Crystal	Symmetry	Case	Theory	Remark	Result
AuCaPtSr	C2	-	r2SCAN+D3(BJ)	-	calculated band gap 0.00 eV
AgPd$_2$Sr$_2$	Immm	-	r²SCAN	-	lattice constant a 4.637 Å; lattice constant b 5.842 Å; lattice constant c 9.017 Å; density 6.743 g/cm³; mean distance to the nearest neighbour 2.909 Å; shortest distance from Ag to its first shell of neighbours 2.781 Å
CTaTi$_3$	Pm-3m	-	LDA+SOC	without LO-TO splitting	highest zone-center phonon 637 cm-1
B1 beryllium telluride	-	-	r²SCAN	-	density of states within about 0.2 eV of the Fermi level 0.274 states/eV per atom; mean Fermi velocity 6.812 10⁵ m/s; energy relative to the zinc blende structure 588.3 meV/atom
YSc3O8	Cm	-1.6% biaxial strain in the (010) plane	HSE06	-	calculated smallest direct gap 5.659 eV
ZnAlBO4	I-4	-1.6% biaxial strain in the (001) plane	r²SCAN	-	energy relative to the unstrained cell 3.205 meV/atom; mean in-plane stress, positive in tension -3.161 GPa
ordered K$_{1.5}$Rb$_{0.5}$AuSb	Pm	-	MACE-MPA-0 (machine-learned potential)	-	shear modulus (Hill average) 8.13 GPa; Young's modulus (Hill average) 21.43 GPa; Poisson's ratio (Hill average) 0.317; longitudinal speed of sound in a polycrystal 2.489 km/s; transverse speed of sound in a polycrystal 1.288 km/s; elastic Debye temperature 130.5 K
CaAuGe	P-6m2	on the lattice of BaAuGe	r²SCAN	without LO-TO splitting	highest zone-center phonon 161 cm-1
BKMgO$_3$	C2/c	-	r²SCAN	-	mean distance from the K site to its 4 nearest neighbours 2.735 Å
GaPbO3	P-31m	-	MACE-MPA-0 (machine-learned potential)	-	lowest optical phonon at the zone centre (negative if imaginary) -99.03 cm⁻¹
ordered Mg$_{0.5}$Zn$_{0.5}$Se$_{0.25}$Te$_{0.75}$	P-4m2	-	MACE-MPA-0 (machine-learned potential)	without LO-TO splitting	highest zone-center phonon 275 cm-1
Sn2GeSi	Pmm2	-2.25% uniaxial strain along [010]	SevenNet-0 (machine-learned potential)	-	energy relative to the unstrained cell 1.729 meV/atom; uniaxial stress, positive in tension -0.804 GPa